Computed values

Task: estimate the r²SCAN result for Nd4B4O11F2 in C2/c.
Answer: average partial charge on neodymium by Bader partitioning 2.31 e, average partial charge on boron by Bader partitioning 2.42 e, average partial charge on oxygen by Bader partitioning -1.57 e and average partial charge on fluorine by Bader partitioning -0.84 e

Q: What does r²SCAN give for YNiRhGa2 in P4/nmm (remark: metallic, and in good metals electrons carry most of the heat)?
A: The Pugh's ratio B/G is 3.10, the longitudinal acoustic velocity is 4.88 km s⁻¹, the speed of sound (transverse waves) is 2.32 km s⁻¹, the average elastic wave velocity v_m is 2.61 km s⁻¹, the Debye temperature (Θ_D) is 303 K and the theoretical minimum κ_L is 0.81 W/m·K.

Task: estimate the r²SCAN result for Y3RhIr2ZnIn2 in Amm2.
Answer: R(450 nm) 52 %, R(550 nm) 51 %, R(633 nm) 53 % and R(650 nm) 54 %

Q: What does r²SCAN+U shifted to the HSE06 gap give for Zn2CrWO6 in P21/c?
A: The index of refraction at 589 nm almost perpendicular to the ab-plane is 2.42, the refractive index n at 8° from [100] (λ = 589 nm) is 2.73 and the refractive index along the b axis at 589 nm is 2.75.

Q: What does r²SCAN+U give for RbCr2SnO8 in C2/m?
A: The ρλ along the worst axis is 780 ×10⁻¹⁶ Ω m² and the spin polarisation of the current is 100 %.

Q: What does r²SCAN give for SnTa3S6 in P63/mcm?
A: The C11 is 182 GPa, the C12 is 48.3 GPa, the C13 is 22.9 GPa, the C33 is 105 GPa and the C44 is 29.9 GPa.

Q: What does r²SCAN give for CoIr2Al3 in P4/mmm?
A: The formation energy is -0.89 eV atom⁻¹.

Task: estimate the r²SCAN result for Fe2Pd9Sb in P4/mmm.
Answer: average partial charge on iron by Bader partitioning 0.85 e, average partial charge on palladium by Bader partitioning -0.26 e and average partial charge on antimony by Bader partitioning 0.64 e